{"formula": "(110)-oriented rocksalt BaTe surface", "sg": "Fm-3m, no. 225", "case": "22.6 Å thick film", "xc": "PBEsol", "conduction band minimum below the vacuum level [eV]": 2.76, "measured": "BaTe (cubic, Fm-3m): electron affinity 1.43 eV (298 K)"}
{"formula": "Al4Ga2InYO12", "sg": "R3, no. 146", "xc": "AM05", "remark": "doubtful", "hole effective mass (harmonic mean over directions) [mₑ]": 2.551}
{"formula": "AgCa2Si", "case": "(010)-oriented slab, slab thickness of about 8 Å, indexed in the ordered cell, Ag atoms nearest the surface replaced with Hg", "xc": "PBE", "nearest-neighbor distance averaged over all atoms [Å]": 2.858, "vertical distance between the top and bottom atoms [Å]": 6.123, "minimum distance d_min from a substitution site to any atom in the rest of the slab [Å]": 2.589}
{"formula": "(0001)-oriented rhombohedral In2O3 surface", "case": "9.7 Å thick film", "xc": "r2SCAN+D4", "specific surface energy [J/m^2]": 1.51}
{"formula": "HfZrGeTiO8", "sg": "P2", "xc": "PBE", "largest normal-mode wavenumber at the simulation cell's Brillouin-zone center [cm⁻¹]": 794.2, "HfZr2TiO8–HfGe2TiO8 mixing energy (C222 endmembers as reference) [meV/atom]": 13.20}
{"formula": "NiCoFe", "sg": "I4mm, no. 107", "xc": "PBEsol", "lattice constant a [Å]": 2.454, "unit-cell edge length c [Å]": 10.63}
{"formula": "In3GaSe3S", "sg": "Cm", "case": "sheet, 1 layer", "xc": "r2SCAN+D3(BJ)", "CBM effective mass [mₑ]": 0.23}
{"formula": "ordered Sb2S1.5Te1.5", "sg": "P-1, no. 2", "case": "neutral Sb vacancy defect (6-fold site), 30-atom host supercell", "xc": "LDA", "calculated gap between the highest occupied and lowest unoccupied levels [eV]": 0.000}
{"formula": "SnZrHf2O8", "sg": "I-42m, no. 121", "xc": "PBE", "V/N [Å3/atom]": 11.5}
{"formula": "ordered Ba0.5Sr0.5F2", "sg": "R-3m, no. 166", "xc": "HSE06@PBE", "calculated energy gap [eV]": 8.57}
{"formula": "(100)-oriented Ga3Co surface", "sg": "P4_2/mnm, no. 136", "case": "12.5 Å thick film", "xc": "LDA", "workfunction [eV]": 4.54}
{"formula": "VTaO5", "sg": "Pmm2, no. 25", "case": "substitutional N on the O site (site 3 of 6), 10% N doping", "xc": "TPSS", "total spin moment per cell [μ_B]": 1, "highest spin moment of any atom [μ_B]": 0.606}
{"formula": "HfGeO4", "sg": "I4_1/a, no. 88", "case": "neutral Hf antisite on the Ge site, 24 atoms per supercell, pure elements as reference", "xc": "PBE", "remark": "doubtful", "defect formation energy [eV]": -5.08}
{"formula": "SnSi5C3Ge3", "sg": "P1, no. 1", "case": "substitutional Sb on the Ge site (site 1 of 3), site fraction 1/6", "xc": "r2SCAN", "lattice constant a [Å]": 3.600, "unit cell dimension b [Å]": 6.252, "unit-cell edge length c [Å]": 9.553, "average of the 4 shortest interatomic distances from the doping site [Å]": 2.493, "ΔV_atom/V_atom [%]": 2.366}
{"formula": "YMn6Sn5Ge", "sg": "P-6m2", "xc": "PBE", "mean density of states in a window of roughly ±0.4 eV centred on EF [states/eV per atom]": 0.564, "spin polarization around the Fermi energy [%]": -13.16, "highest spin moment of any atom [μ_B]": 2.306, "YMn6Sn6–YMn6Ge6 mixing energy (P6/mmm endmembers as reference) [meV/atom]": 24.91}
{"formula": "alpha-GeSe", "sg": "Pnma", "case": "sheet, 1 layer", "xc": "LDA", "cleavage energy [J/m^2]": 0.43}
{"formula": "AlInSc2N4", "sg": "P2/m, no. 10", "case": "substitutional Sr on the Sc site (site 1 of 2), -0.5% biaxial strain in the (001) plane (indexed on the ordered cell), 1 in 8", "xc": "MACE-MPA-0 (machine-learned potential)", "substitution energy E_sub [eV]": 4.84}
{"formula": "Al2PCl", "sg": "Pmn2_1, no. 31", "case": "nanosheet, 2-layer slab", "xc": "r2SCAN+D3(BJ)", "calculated direct band gap [eV]": 2.129}
{"formula": "Ga2In2PSb3", "sg": "R3m, no. 160", "xc": "PBEsol", "mean density of states in a window of roughly ±0.4 eV centred on EF [states/eV per atom]": 0.049}
{"formula": "spinel In2MnO4", "case": "neutral Mn antisite on the In site, 28 atoms per supercell, pure elements as reference", "xc": "MS2", "remark": "doubtful: it includes the strain energy of another functional's geometry", "defect formation energy [eV]": -0.27}
{"formula": "Pd4S", "sg": "P-42_1c, no. 114", "xc": "r2SCAN", "ΔEf [eV per atom]": -0.22, "measured": "formation enthalpy -67 kJ/mol (298 K)"}
{"formula": "Ga2In2SeSTe2", "case": "nanosheet", "xc": "rSCAN", "calculated energy gap [eV]": 1.91}
{"formula": "V2Mn", "sg": "P-3m1", "xc": "SevenNet-l3i5 (machine-learned potential)", "ΔEf [eV per atom]": -0.14}
{"formula": "ZnTe", "xc": "PET-OMAD-S (machine-learned potential)", "ΔEf [eV per atom]": -0.40, "measured": "formation enthalpy -119.3 kJ/mol (298 K)"}